Calculated properties

r2SCAN gives the V_Ni^{0} defect in calcium nickel oxide (CaNi3O4) (space group Pm-3n) (32-atom cell, chemical potentials of the pure elements) an E_form of 1.58 eV.
HSE06 gives Bi4Fe8SO17 (space group Pm) (remark: not the ground state) a computed largest Eg near the Fermi energy of 2.210 eV, a computed energy of the lowest unoccupied state relative to the highest occupied state of 2.210 eV and a maximum local spin moment of 4.239 μ_B.
r2SCAN gives Al8N7P (space group Cm) a computed largest Eg near the Fermi energy of 0.921 eV and a computed energy of the lowest unoccupied state relative to the highest occupied state of 0.921 eV.
r2SCAN gives the (11-20) surface of BaPdAs (space group P-6m2) (6.5 Å film) a specific surface energy of 0.87 J/m^2.
sX-LDA predicts that a (0001) slab of Mg-La compound Mg3La (space group P6_3/mmc) (slab thickness = 10.5 Å) has a computed bandgap of 0.00 eV. Experiment gives bulk Mg3La (Fm-3m) a band gap of 0 eV (a metal, no gap).
r2SCAN predicts that the Pb_In defect (next to 2 P and 2 Sb) in ordered InP0.75Sb0.25 (space group Pmm2) (1-in-16 replacement) has a computed largest Eg near the Fermi energy of 0.231 eV and a computed energy of the lowest unoccupied state relative to the highest occupied state of 0.000 eV.
r2SCAN predicts that the Fe_Sc defect in scandium carbide (Sc4C3) (space group I-43d) (1-in-16 replacement) has a cell length a of 7.186 Å, a mean dopant-site bond length (CN = 3) of 1.910 Å and a ΔV_atom/V_atom of -0.806 %.
r2SCAN predicts that a neutral P-on-Bi antisite in Sc2PBi (space group R3m) (28-atom cell) has a mean outward displacement of first-shell atoms from the defect site of -0.215 Å and a maximum host-atom displacement of 0.225 Å.
HSE06 gives a (10-10) slab of zirconium palladium silicide (ZrPdSi) (space group P-62m) (slab thickness = 5.7 Å) a computed bandgap of 0.00 eV.
r2SCAN predicts that the Y3RhPd2InSn2 (110) surface (space group Amm2) (slab thickness = 3.6 Å) has an E_vac − EF of 3.30 eV.
r2SCAN gives the Nb-Co compound NbCo8 (space group Immm) a density of states within about 0.4 eV of the Fermi energy of 0.948 states/eV per atom, a spin polarization near EF of -55.87 % and a maximum local spin moment of 1.673 μ_B.
PET-OMat-S (machine-learned potential) predicts that the (010) surface of HgSbTeI (space group Cm) (6.4 Å film) has a specific surface energy of 0.26 J/m^2.
PET-OMat-S (machine-learned potential) gives the Lu_Y defect in Mg-Y-Rh-Zn compound Mg3Y3Rh2Zn (space group P31m) (1-in-9 replacement) a substitution energy of -0.01 eV.
r²SCAN+D3(BJ) gives a sheet of Hf2VSe3Te3 (space group Cm) (1 layer) a formation energy of -0.93 eV per atom.
PBEsol gives the Co-Au-In-Sn compound Co2Au10In3Sn (space group Cm) a density of states within about 0.4 eV of the Fermi energy of 0.609 states/eV per atom, a spin polarization near EF of -42.43 % and a maximum local spin moment of 1.371 μ_B.
WC gives the P_C defect in potassium carbide (KC) (space group I4_1/acd) (1-in-16 replacement) a total magnetization of the cell of 1 μ_B and a maximum local spin moment of 0.451 μ_B.
r²SCAN+D3(BJ)-ATM predicts that ZrSHBr (space group R3m) has a formation energy of -1.51 eV per atom.
HISS predicts that CaWO4 (space group I41/a) has a computed largest Eg near the Fermi energy of 6.707 eV and a computed energy of the lowest unoccupied state relative to the highest occupied state of 6.707 eV.
HSE06 gives a (100) surface slab of Cs2MoOF5 (roughly 10 Å in thickness, a {110} face of the cubic parent, outermost fluorine substituted with chlorine) a maximum local spin moment of 0.549 μ_B.
HSE06 gives calcium platinum oxide (Ca2PtO4) (space group Pbam) a formation energy of -2.04 eV per atom.
EAM (force field) gives the Ta-Pd compound TaPd8 (space group I4/mmm) a Hill-averaged shear modulus GH of 33.01 GPa, an aggregate Young's modulus Y (VRH) of 93.00 GPa, an elastic constant C11 of 227.4 GPa, an elastic constant C12 of 108.0 GPa, an elastic constant C13 of 168.5 GPa and an elastic constant C33 of 195.6 GPa.
HSE06 gives the (100) surface of MoPd2 (space group Cmcm) (8.2 Å film) an E_vac − EF of 4.97 eV.
LDA predicts that the Au-Cu-Ag-Sn compound Au6CuAgSn6 (space group R3) has a density of states within about 0.4 eV of the Fermi energy of 0.357 states/eV per atom.
PET-OMat-S+D3(BJ) (machine-learned potential) predicts that ordered HfS0.5Se1.5 (space group P2/m) has a wavenumber of the lowest-lying optical phonon at the Brillouin zone centre (negative if imaginary) of 41.40 cm^-1.
PBEsol predicts that a neutral F interstitial in CeTi2O6 (space group P-31m) (27-atom cell) has a maximum host-atom displacement of 1.345 Å.
r2SCAN predicts that yttrium bismuth oxide (Y6BiO12) (space group R-3) has a cell length a of 9.911 Å and a unit-cell parameter c of 9.341 Å.
HISS predicts that the S_N defect (site 1 of 3) in ordered Zr0.125Ti0.875N (space group Cmmm) (1-in-16 replacement) has a density of states within about 0.4 eV of the Fermi energy of 0.309 states/eV per atom.
HSE06 gives As substituting for Ge (10-fold site) in HfTi3Ge2Si6 (space group C2) (1 in 6) (remark: doubtful: it includes the strain energy of another functional's geometry) a substitution energy of -0.47 eV.
LDA gives the InGaPSb (11-20) surface (space group P3m1) (slab thickness = 6.3 Å) an E_vac − E_CBM of 4.86 eV.
BEEF-vdW gives a (100) slab of Zr-Mo-Ag compound Zr6MoAg (space group C2/m) (slab thickness = 4.7 Å) a computed bandgap of 0.00 eV.
r²SCAN+SOC gives the N_i^{0} defect in zirconium titanium carbide (Zr6TiC7) (space group R-3m) (42 atoms per supercell) a density of states within about 0.4 eV of the Fermi energy of 0.191 states/eV per atom.
PBEsol predicts that a (10-10) slab of strontium magnesium sulfide (Sr2MgS3) (space group P-3m1) (slab thickness = 14.0 Å) has a computed bandgap of 1.56 eV.